Computed values

TiSiO<sub>4</sub> (titanium orthosilicate) in Cmmm / vdW-DF3-opt1 / mean electron mass: 0.84 m_e
VSe<sub>2</sub> (vanadium(IV) selenide) in Pbca / MACE-MPA-0 (machine-learned potential) / lowest optical phonon at the zone centre (negative if imaginary): 57.27 cm⁻¹
Pb5SnS5Se in P3m1, +3.6% biaxial strain in the (0001) plane / GGA-PBEsol / energy relative to the unstrained cell: 15.72 meV/atom / mean in-plane stress, positive in tension: 2.581 GPa
SrFeF6 in R-3 / r²SCAN (remark: doubtful: two programs disagree under PBEsol) / volume: 14.6 Å³/atom
CaZrCu<sub>2</sub> in P4/mmm / SevenNet-l3i5 (machine-learned potential) / elastic constant C44: 31.32 GPa / Poisson's ratio (Hill average): 0.338 / longitudinal speed of sound in a polycrystal: 4.582 km/s / transverse speed of sound in a polycrystal: 2.267 km/s / elastic Debye temperature: 280.3 K
Mg<sub>2</sub>ZnO<sub>3</sub> in Cc, +2.4% (001) biaxial strain / PET-OMat-S (machine-learned potential) / volume: 12.7 Å³/atom
Rb<sub>3</sub>Cr<sub>3</sub>Te<sub>5</sub>S in Cm / PET-OMat-S (machine-learned potential) / bulk modulus: 34 GPa
Cs<sub>2</sub>TaOBrCl<sub>4</sub> in I4mm / r²SCAN / density: 3.981 g/cm³ / mean distance to the nearest neighbour: 2.577 Å / lattice constant a: 7.241 Å / lattice constant c: 10.89 Å / mean distance from Cl to its nearest neighbour: 2.409 Å / mean distance from Br to its nearest neighbour: 2.848 Å
Ba2ZrSnO6 in Fm-3m, at 4.5 GPa / GGA-PBEsol / mean electronic relative permittivity: 4.660 / long-wavelength refractive index (mean over directions): 2.159 / birefringence (extraordinary less ordinary index): 0.000 / lowest optical phonon at the zone centre (negative if imaginary): -30.59 cm⁻¹
CdZn4Se4Te in R3m / r²SCAN / lowest optical phonon at the zone centre (negative if imaginary): 25.63 cm⁻¹
CaGa<sub>2</sub>SiP<sub>4</sub> in I-42m / HSE / computed band gap: 1.41 eV
Co<sub>2</sub>AlGe<sub>2</sub> in P-3m1 / PET-OMat-S (machine-learned potential) / energy of formation: -0.30 eV/atom